DFT results

silver at the coincidence-lattice interface between Cu(111) and the N-terminated (000-1) face of wurtzite-structure AlN, solute at the most open of the Cu sites, 0.72 nm² of interface per solute, matching 13:9 surface unit cells, rotated 13.9°, AlN at -2.2% and -2.2% strain by DFT (r2SCAN) (remark: not checked against measurements; an idealized interface, with no sites tried inside the AlN) -> E_seg vs. substitutional solute in bulk Cu (E_seg < 0: segregation favored) -0.24 eV
clean (111) surface of copper, reaction HfCp(NMe2)3 → C11H22HfN3* + H* (by C-H scission; HfCp(NMe2)3 = (cyclopentadienyl)tris(dimethylamido)hafnium) at a full inhibitor layer of iodoethane (bound by EtI → C2H5* + I*; 2.7 per nm²), less one molecule per cell,, lateral cell area 1.48 nm², under 10 Pa of gas by transition-state theory on optB88-vdW//r2SCAN+rVV10 (remark: not checked against measurements; a product has no bond to the surface, and might desorb; assumes that the H is carried off; with estimated vibrations) -> log10 of the net rate per site in s⁻¹ at 150 °C, for this reaction in the absence of competing ones 3.9, log10 of the net rate per site in s⁻¹ at 250 °C, for this reaction in the absence of competing ones 2.9, log10 of the net rate per site in s⁻¹ at 350 °C, for this reaction in the absence of competing ones 2.1
methyl-functionalized amorphous SiO2 (model of SiOCH) with 2.8 Si-CH3/nm² and 1.4 OH/nm², reaction O-H* + butanal → O-(butanal·H)*, 1.45 nm² supercell by rev-vdW-DF2//r2SCAN+rVV10 (remark: not checked against measurements; one patch of a glass that a learned potential made; the slab may have a lower form) -> reaction energy from the separated reactants to the adsorbed products -0.73 eV
SiH2Cl2 adsorbed on fluorinated anatase TiO2(101), with 5.2 terminal F and 5.2 bridging F per nm², coverage 0.86 per nm², intact by r2SCAN+rVV10 (remark: not checked against measurements) -> adsorption energy, defined as E(adsorbate/surface) − E(surface) − E(free adsorbate) -0.35 eV
gaseous InBr3(NCMe), NCMe: acetonitrile by PBE0-D3(BJ) -> interatomic distance between the central indium atom and the bromine atom of the ligand 2.466 angstrom, interatomic distance between the central indium atom and the nitrogen atom of the ligand 2.304 angstrom, q_IAO of the central In 0.80 e, central-atom In charge from Bader charge analysis 1.53 e
the gas-phase ion-pair formation e⁻ + Zr(SiH3)(OMe)3 → Zr(SiH3)(OMe)2⁺ + OCH3⁻ + e⁻ by r2SCAN-D4//ωB97X-D3(BJ) (remark: not checked against measurements) -> thermodynamic threshold (T = 0 K) 9.60 eV
first intermediate in the aqueous cleavage of the Si-O bond of Si(OH)3-OSn(OH)3 (a cluster model of a silicate of Sn) by water (helped by H3PO4), 3 further explicit waters, etchant at 1 mol/L, associative path; at this point: adduct by B3LYP-D4/C-PCM -> r(Si–O_leaving) 1.645 angstrom
monoclinic HfO2 (-111) surface after fluorination (18.3 × 10¹⁴ F atoms/cm²), N atom (bonded to 2 C and Hf, and to Hf of the surface; N-C 1.48 to 1.49 Å, N-Hf 2.35 Å, N-surface Hf 2.16 Å) of intact adsorbed Hf(NMe2)4, 0.76 nm⁻² coverage by PBEsol ΔSCF on r2SCAN+rVV10 geometries (remark: not checked against measurements; the surface is metastable, as it has a lower form; a bond of the surface opens) -> N 1s binding energy shift relative to N bonded to 2 C and one Hf in gas-phase TDMAH 2.37 eV